First-principles data

| Compound | Symmetry | System | Functional | Remark | Result | experimental value |
|---|---|---|---|---|---|---|
| SrMgC2O6 | R-3 | - | DFT-LDA | - | E_f -2.5 eV atom⁻¹ | - |
| rhombohedral Mg2Mn2S3Se | No. 160 | - | r2SCAN meta-GGA | not the ground state | cell volume per atom 23 Å^3/atom | - |
| Ta4WRu3 | P4/mmm | - | AM05 | - | cell volume per atom 16 Å^3/atom | - |
| tetragonal AgAlSiSe4 | No. 82 | uniaxial strain ∥ [001]: -2% | SCAN | - | calculated energy band gap 2.2 eV | - |
| orthorhombic In2GaSb3 | No. 36 | - | r2SCAN meta-GGA | - | E_f -0.2 eV atom⁻¹ | - |
| CoCN2 | P63/mmc | -3% biaxial strain in the (0001) plane | HSE06 hybrid DFT | - | density of states within about 0.2 eV of the Fermi energy 0.246 states/eV per atom; E_strained − E_unstrained 13.96 meV atom⁻¹; mean in-plane stress (negative in compression) -8.933 GPa | - |
| trigonal W2TaSi2C5 | No. 156 | - | HSE12 | - | calculated energy band gap 0.0 eV | - |
| monoclinic WAs2 | No. 12 | +1% (001) biaxial strain | CHGNet 0.3.0 (machine-learned potential) | - | cell volume per atom 18 Å^3/atom | - |
| NaAgTe | Cmme | - | DFT (PBEsol) | - | E_f -0.4 eV atom⁻¹ | - |
| rhombohedral AlNi | No. 166 | - | TM | - | calculated energy band gap 0.0 eV | AlNi (CsCl structure, Pm-3m): band gap = 0 eV (metallic, no gap) |
| orthorhombic Y2AlSi2 | No. 71 | - | PET-MAD-S 1.6 (machine-learned potential) | - | E_f -0.8 eV atom⁻¹ | - |
| triclinic CdZrPbO5 | No. 2 | - | DFT (PBEsol) | - | electron effective mass 0.32 mₑ | - |
| trigonal Ga2Al4P3As3 | No. 156 | - | DFT (PBEsol) | - | electron effective mass 0.29 mₑ | - |
| tetragonal Cs2AuBr | No. 123 | - | DFT (PBEsol) | - | E_f -1.0 eV atom⁻¹ | - |
| NbRu3 | P63/mmc | on the lattice of VRu3 | r2SCAN meta-GGA | without LO-TO splitting | highest-frequency Γ mode without LO–TO splitting 265 cm⁻¹ | - |
| monoclinic In3N2 | No. 12 | - | rVV10 | - | density of states within about 0.4 eV of the Fermi energy 0.169 states/eV per atom | - |